{"formula": "TiO2:Al (rutile, 2 Al_Ti + 1 V_O in 8 f.u.)", "case": "most energetically favorable configuration examined, (001) film with -1% biaxial misfit strain, symmetry Cm, ideal rutile parent-cell axes a ≤ b, constant-strain monodomain response at 0 K", "xc": "GGA-PBEsol", "remark": "the same calculation in r2SCAN+rVV10 missed its lab check; undoped rutile TiO2 comes out much too soft", "ΔD/(ε_0 ΔE) normal to the film between E = ±1 MV/cm": 72.9, "change in out-of-plane polarization from 0 to 1 MV/cm, for the stiffer sign of the field [μC cm⁻²]": 5.98, "dielectric energy storage density under 1 MV/cm perpendicular to the film for the stiffer field sign [J/cm³]": 2.87}
{"formula": "an O vacancy near the interface of HfO2/SiO2 on Si(001)", "case": "0.8 Å into the amorphous SiO2 from interface 3, the second interface of SiO2 with HfO2, total charge +1, reaction: H in the O vacancy → the vacancy + H on a nearby anion", "xc": "HISS", "remark": "one path at one site in one model; the products have a lower arrangement; not checked against measurements", "back-reaction barrier, E_b,rev [eV]": 0.42, "reaction energy, ΔE [eV]": 1.73}
{"formula": "amorphous In-Ga-Zn oxide (In:Ga:Zn = 3:1:2)", "case": "H atom (neighbours Zn at 1.63 Å (which has 3 O), In at 1.90 Å (5 O); nearest O at 2.58 and 2.66 Å) at an O vacancy holding two H (charge 0; as two H on metals; the missing O was bonded to 1 In, 1 Ga and 2 Zn; nearest metals Zn at 1.9 Å, Ga at 1.9 Å, Zn at 2.2 Å, In at 2.8 Å and Ga at 3.4 Å)", "xc": "r2SCAN meta-GGA", "remark": "such values missed their lab check, which had only other elements; a learned potential made the glass", "C_Q (e²qQ/h) of ²H [MHz]": 0.088, "η_Q": 0.04}
{"formula": "clean (110) surface of tungsten", "case": "surface W atom (bonded to H and 10 W; level with the adsorbate-free surface's top heavy atom; one of 2 alike) beside reacted PH3 (split into HP (on W) and 2 × H (on W)), surface coverage 0.88 nm⁻²", "xc": "r²SCAN ΔSCF on r²SCAN+rVV10 geometries", "remark": "its lab check passed, but had no case like this; other products may be lower", "W 4f7/2 binding energy (referenced to the Fermi level, calibrated to one measured line) [eV]": 31.21, "W 4f7/2 relative binding energy (substrate line set to zero) [eV]": -0.19, "initial-state term of ΔE_B(W 4f7/2) relative to the substrate line [eV]": -0.05, "W 4f7/2 final-state shift vs. the substrate line [eV]": -0.14}
{"formula": "amorphous SiO2 with 4.1×10¹⁴ OH/cm²", "case": "reaction O-H* + Ru(EtCp)(NC4H4) → O-Ru(EtCp)* + pyrrole (Ru(EtCp)(NC4H4) = (ethylcyclopentadienyl)(pyrrolyl)ruthenium) at a full inhibitor layer of acetic acid (bound by AcOH + OH* → C2H3O2* + H2O; 3.4 per nm²), less one molecule per cell,, supercell area 1.45 nm², p_gas = 10 Pa", "xc": "transition-state theory on optB88-vdW//r²SCAN+rVV10", "remark": "not checked against measurements; one patch of a glass that a learned potential made; the slab has a lower form; with estimated vibrations", "activation energy for reaction out of the adsorbed state from the Arrhenius equation at 250 °C [eV]": 1.25, "log10 of the rate constant from the adsorbed state in s⁻¹ at 250 °C": 0.1, "log10 of the backward rate constant (s⁻¹) at 250 °C": 9.7, "Arrhenius activation energy of the gaseous product's desorption step, 250 °C [eV]": 0.59, "log10 of the desorption rate constant of the gaseous product in s⁻¹ at 250 °C": 12.0, "base-10 logarithm of the reactive sticking coefficient, 250 °C": -6.4}
{"formula": "ZrO2(-111) (monoclinic, clean surface)", "case": "N atom (in C6H18N3Zr; bonded to 2 C and Zr) of reacted Zr(NMe2)4 (split into C6H18N3Zr (on O and Zr) and C2H6N (on Zr)), surface coverage 0.75 nm⁻²", "xc": "r²SCAN ΔSCF on r²SCAN+rVV10 geometries", "remark": "its lab check passed, but had no case like this; other products may be lower", "nitrogen 1s ionisation energy referred to the adsorbate-free surface's vacuum level after calibration against a single measured line [eV]": 402.83}
{"formula": "amorphous Si3N4 surface with 4.3 NH2 nm⁻² and 4.3 NH nm⁻²", "case": "reaction Si(OH)(OtBu)3 → C12H27O4Si* + H* (by O-H scission, opening one of the surface's Si-N bonds; Si(OH)(OtBu)3 = tris(tert-butoxy)(hydroxy)silane), 1.16 nm² of surface per supercell", "xc": "ωB97M-V//r²SCAN+rVV10", "remark": "not checked against measurements; its edge-sharing tetrahedra may be unusually reactive; one patch of a glass that a learned potential made; the slab has a lower form", "ΔE_rxn (separated reactants → adsorbed products, surface annealed) [eV]": -1.95}
{"formula": "clean (110) surface of molybdenum", "case": "O atom (in C8H10O2Ru; bonded to C, and to Mo of the surface) of reacted tricarbonyl(2,3-dimethylbutadiene)ruthenium (split into C8H10O2Ru (on Mo) and CO (on Mo)), surface coverage 0.89 nm⁻²", "xc": "RPBE ΔSCF on r²SCAN+rVV10 geometries", "remark": "not checked against measurements; other products may be lower", "O 1s binding energy shift vs. C-bonded O in gaseous Ru(dmbd)(CO)3 after adding the work function of the surface without the adsorbate [eV]": -3.79}
{"formula": "isolated neutral H–Au atom pair", "case": "state: lowest found, ratio: interaction energy / unscreened nuclear repulsion energy", "xc": "scalar-relativistic r²SCAN", "remark": "not checked against measurements", "φ(r = 0.07 Å)": 0.524, "φ(r = 0.1 Å)": 0.426, "φ(r = 0.125 Å)": 0.363, "φ(r = 0.15 Å)": 0.311, "φ(r = 0.2 Å)": 0.230, "φ(r = 0.25 Å)": 0.175}
{"formula": "elementary step Ti(CH3CH(CH2)CH3)F3* → TiF3* + CH3CH(CH2)CH3* over γ-TiAl(110) with Al termination", "xc": "optB88-vdW//rev-vdW-DF2", "remark": "this method puts whole depositions too far uphill", "reaction energy with each species adsorbed separately [eV]": 0.62}
{"formula": "HfSiO4", "sg": "I41/amd", "case": "vacancy of O next to a vacancy of O, charge +1, spin 1/2, about C2v symmetry, nucleus: Si with 4 O at 1.62 to 1.65 Å, 5.43 Å from the atom with the most spin, mean of 2 alike", "xc": "r²SCAN on HSE06 geometries", "remark": "the isotropic part lacks core polarization", "Fermi-contact hyperfine coupling a for silicon-29 [MHz]": -12.0, "A_dip(²⁹Si) (A∥ = A_iso + 2A_dip) [MHz]": -0.52}
{"formula": "TiN(100) + 11.2 Cl/nm² (adsorbed on the bare surface)", "case": "reaction 1/2 Cl2(g) → Cl(surface), periodic surface cell, 0.71 nm² in area", "xc": "RPBE//r²SCAN+rVV10", "remark": "not checked against measurements; a rebuilt layer, which a real surface needn't reach", "average ΔE of reaction over the coverage range from zero to the present coverage [eV]": -1.38, "mean reaction energy between 8.4 nm⁻² and this coverage [eV]": -0.62}